First-principles data

SiF4 on hydroxylated monoclinic HfO2(001) with 7.6 bridging OH per nm², intact molecule, surface coverage 0.95 nm^-2; r²SCAN+rVV10 (remark: not checked against measurements); energy of adsorption, negative when adsorption is favorable: -1.53 eV
gas-phase conversion of Al(C2H5)Cl2 to AlCl3 via protonolysis by HCl with release of C2H6; transition-state theory with Eckart tunneling on ωB97M-V//ωB97X-D3(BJ) (remark: this method missed its lab check on rates); log10(k∞/cm³ molecule⁻¹ s⁻¹) at 100 °C: -15.3; log10(k∞/cm³ molecule⁻¹ s⁻¹) at 200 °C: -14.9; log10(k∞/cm³ molecule⁻¹ s⁻¹) at 300 °C: -14.6; log10(k∞/cm³ molecule⁻¹ s⁻¹) at 400 °C: -14.4
SiH3Cl adsorbed on Si-terminated NiSi2(111) precovered with 15.6 Ni per nm², surface cell area 1.15 nm²; r²SCAN+rVV10//rev-vdW-DF2 (remark: the same calculation in rev-vdW-DF2 missed its lab check on clean surfaces); Ead (negative = bound): -2.18 eV
beta-Ga2O3, indium-zinc pair (In(Ga)–Zn(Ga)), charge 0, spin 1/2, on the Ga site with 4 O at a mean 1.84 Å and the Ga site with 6 O at a mean 2.00 Å, about Cs symmetry, nucleus: Ga with 4 O at 1.83 to 1.87 Å, 4.44 Å from the atom with the most spin, mean of 2 alike; r²SCAN on HSE06 geometries; site spin magnetisation (Voronoi-cell integration): 0.000 electrons
ordered ZnSe0.25S0.75 (P-43m, cubic), substitutional antimony impurity at the zinc site, ordered alloy; r2SCAN; antimony Bader net charge at a total defect charge of +2: 1.33 e; antimony Bader net charge at a total defect charge of +1: 1.19 e; antimony Bader net charge at a total defect charge of 0: 0.85 e; antimony Bader net charge at a total defect charge of -1: 0.57 e
amorphous indium-zinc oxide (1:3 In:Zn), O atom (bonded to 2 In and 1 Zn; 3.46 Å from the defect) at an O vacancy holding two H (charge +2; as one H on metal and a hydroxyl; the missing O was bonded to 3 In and 1 Zn; nearest metals Zn at 1.7 Å, In at 2.0 Å, In at 2.6 Å, In at 3.0 Å and In at 3.6 Å); r2SCAN (remark: not checked against measurements; a learned potential made the glass; without the cell's charged background, about 0.2 eV higher per unit of positive charge; with the core hole its sign may differ); initial-state chemical shift of the O 1s binding energy from its mean in the defect-free film: -0.31 eV; initial-state chemical shift of the O 1s XPS binding energy from the same atom's defect-free value: -0.03 eV
W(110) with 5.3 Cl per nm² on its terrace, etch step *WOCl2 + *Cl → WOCl3(g) (the W is an adatom, and takes Cl from the terrace), 1.13 nm² cell; r²SCAN+rVV10 (remark: not checked against measurements; a higher saddle may lie on the way; the saddle may be that of another motion); Ea: 0.41 eV; barrier for the reverse step, starting from the adsorbed products: 0.30 eV
the reaction SiHCl3* → SiHCl2* + Cl* on Si-terminated C54-TiSi2(111) precovered with 3.7 N(CH3)2 per nm², 1.36 nm² cell; r²SCAN+rVV10//rev-vdW-DF2 (remark: not checked against measurements; the layer rearranges into a higher form than its reference, and a lower one may exist); energy of reaction with all species adsorbed separately: -0.24 eV